Computed values

With mBEEF, we obtain for In2S3 (Cc) (-1.5% uniaxial strain along [010]) an effective mass of electrons of 0.28 mₑ. With PBEsol, we obtain for NaCl-type SbSn an electronic DOS in a window of about ±0.2 eV centered on the Fermi energy of 0.446 states/eV per atom, a mean magnitude of the group velocity on the Fermi surface of 13.61 10⁵ m/s, an isotropic shear modulus μ (Hill approximation) of 28.47 GPa, an E_Hill of 73.65 GPa, a polycrystalline Poisson's ratio ν (Hill average) of 0.293 and a polycrystalline longitudinal sound velocity of 3.711 km/s. Calculations on FeIrSc4 (P4/mmm) with PBEsol yield an electronic DOS in a window of about ±0.2 eV centered on the Fermi energy of 0.683 states/eV per atom. With PBEsol, we obtain for Fe (Fm-3m) (+1.5% uniaxial strain along [111], other dimensions held) an electronic DOS in a window of about ±0.2 eV centered on the Fermi energy of 1.665 states/eV per atom, a mean magnitude of the group velocity on the Fermi surface of 3.709 10⁵ m/s, a spin polarization near E_F of -8.54 % and a σ (uniaxial, tension positive) of 9.109 GPa.